Relaxed structures from a DFT study of cleavage through a sheet of interstitial H in the (111) plane of Ir (Fm-3m); 7.82 H per nm² or 1 per 2 primitive cells of the plane, neutral cell, cut between atomic planes 2.22 Å apart

They can include metastable forms, forms that only their symmetry keeps from distorting, and reference structures, such as a clean host or a free molecule. Many lattices were held, and may come from another functional. Learned potentials proposed many of the starting structures, and made any amorphous part.

A slab (14 Ir atoms), relaxed in r2SCAN with the first 2 atoms held:
14
Lattice="2.7177 0 0 0 4.7073 0 0 0 25.8" pbc="T T F"
Ir 1.359 0.785 12.907
Ir 0 3.138 12.907
Ir 1.359 0.785 6.305
Ir 0 3.138 6.305
Ir 0 1.569 8.464
Ir 1.359 3.923 8.464
Ir 0 0 10.678
Ir 1.359 2.354 10.678
Ir 0 1.569 15.136
Ir 1.359 3.923 15.136
Ir 0 0 17.35
Ir 1.359 2.354 17.35
Ir 1.359 0.785 19.509
Ir 0 3.138 19.509

A slab (1 H and 14 Ir atoms), relaxed in r2SCAN with the first 2 atoms held:
15
Lattice="2.7177 0 0 0 4.7073 0 0 0 25.8" pbc="T T F"
Ir 1.359 0.785 12.907
Ir 2.717 3.138 12.907
Ir 1.359 0.785 6.306
Ir 2.717 3.143 6.306
Ir 2.717 1.571 8.465
Ir 1.359 3.924 8.467
Ir 2.717 0.001 10.679
Ir 1.359 2.357 10.68
Ir 2.717 1.567 15.136
Ir 1.359 3.921 15.129
Ir 1.359 2.357 17.336
Ir 2.717 0.001 17.35
Ir 2.717 3.164 19.515
Ir 1.359 0.766 19.562
H 2.717 1.496 20.578

A slab (1 H and 14 Ir atoms), relaxed in r2SCAN with the first 2 atoms held:
15
Lattice="2.7177 0 0 0 4.7073 0 0 0 25.8" pbc="T T F"
Ir 1.359 0.785 12.907
Ir 0 3.138 12.907
Ir 1.359 0.782 6.305
Ir 0 3.138 6.304
Ir 0 1.567 8.467
Ir 1.359 3.918 8.465
Ir 1.359 2.354 10.679
Ir 0 4.704 10.675
Ir 0 1.564 15.139
Ir 1.359 3.924 15.129
Ir 1.359 2.357 17.326
Ir 0 0.005 17.367
Ir 0 3.135 19.482
Ir 1.359 0.791 19.606
H 0 0.797 20.767

A slab (1 H and 14 Ir atoms), relaxed in r2SCAN with the first 2 atoms held:
15
Lattice="2.7177 0 0 0 4.7073 0 0 0 25.8" pbc="T T F"
Ir 1.358 0.785 12.907
Ir 2.717 3.138 12.907
Ir 1.358 0.782 6.301
Ir 2.717 3.134 6.302
Ir 2.717 1.565 8.463
Ir 1.358 3.919 8.465
Ir 1.358 2.349 10.673
Ir 2.717 4.703 10.678
Ir 2.717 1.569 15.116
Ir 1.358 3.918 15.151
Ir 2.717 0 17.347
Ir 1.358 2.348 17.366
Ir 1.358 0.77 19.497
Ir 2.717 3.129 19.574
H 2.717 3.113 21.158

A periodic cell of the crystal with a sheet of the guest (1 H and 14 Ir atoms), relaxed in r2SCAN:
15
Lattice="2.7177 0 0 0 4.7073 0 -1.3589 0.7845 15.6815" pbc="T T T"
Ir 1.368 0.772 1.176
Ir 0.007 3.174 1.159
Ir 0.008 1.585 3.394
Ir 1.367 3.932 3.382
Ir 1.367 2.368 5.605
Ir 0.008 4.72 5.606
Ir 1.367 0.8 7.83
Ir 0.008 3.153 7.831
Ir 0.008 1.585 10.056
Ir 1.367 3.94 10.055
Ir 1.367 2.368 12.267
Ir 0.008 4.728 12.278
Ir 1.365 0.778 14.5
Ir 0.009 3.183 14.488
H -1.31 2.344 15.666

A periodic cell of the crystal with a sheet of the guest (1 H and 14 Ir atoms), relaxed in r2SCAN:
15
Lattice="2.7177 0 0 0 4.7073 0 -1.3589 0.7845 15.7743" pbc="T T T"
Ir 0.01 3.136 1.142
Ir 1.369 0.789 1.307
Ir 1.369 3.897 3.417
Ir 0.01 1.562 3.459
Ir 1.369 2.331 5.663
Ir 0.01 4.679 5.654
Ir 1.369 0.756 7.884
Ir 0.01 3.111 7.884
Ir 0.01 1.538 10.11
Ir 1.369 3.889 10.108
Ir 1.369 2.314 12.338
Ir 0.01 4.659 12.308
Ir 1.369 5.387 14.515
Ir 0.01 3.147 14.596
H 0.01 1.525 15.351

A periodic cell of the crystal with a sheet of the guest (1 H and 14 Ir atoms), relaxed in r2SCAN:
15
Lattice="2.7177 0 0 0 4.7073 0 -1.3589 0.7845 15.6837" pbc="T T T"
Ir 1.365 0.77 1.185
Ir 0.004 3.167 1.165
Ir 0.005 1.579 3.399
Ir 1.364 3.926 3.388
Ir 1.364 2.361 5.611
Ir 0.005 4.713 5.612
Ir 1.364 0.792 7.836
Ir 0.005 3.146 7.837
Ir 0.005 1.577 10.061
Ir 1.364 3.932 10.06
Ir 1.363 2.36 12.272
Ir 0.004 4.718 12.283
Ir 1.363 0.763 14.506
Ir 0.006 3.174 14.498
H -1.326 2.287 15.638
